Mg2SSe [P-4m2, No. 115]; PW91; calculated smallest direct gap: 2.845 eV